At the r2SCAN level, amorphous B12Fe79Si9 (remark: a learned potential made the glass) shows a density of 7.154 g/cm³, a mean coordination of 12.275, a mean bond length of 2.512 Å and a formation energy of -0.001 eV/atom.
According to HSE06, amorphous Si0.63Y0.37OxNy (N/(N+O) = 0.11) (remark: a learned potential made the glass) has a calculated gap with tail states of 5.151 eV.
According to r2SCAN+rVV10, ZnO–MgO–SnO2–In2O3 glass (38.9 mol% ZnO, 29.2 mol% MgO, 23.8 mol% SnO2, 8.1 mol% In2O3) (remark: a learned potential made the glass) has a Cahill-Pohl minimum thermal conductivity at 300 K of 1.0 W/(m K), a Cahill-Pohl minimum thermal conductivity at high temperature of 1.1 W/(m K), a longitudinal speed of sound of 5.35 km/s and a transverse speed of sound of 2.79 km/s.
According to r2SCAN+rVV10, amorphous Ca50Si50 oxide (remark: a learned potential made the glass) has a Cahill-Pohl minimum thermal conductivity at 300 K of 1.0 W/(m K), a Cahill-Pohl minimum thermal conductivity at high temperature of 1.2 W/(m K), a longitudinal speed of sound of 5.82 km/s and a transverse speed of sound of 3.15 km/s.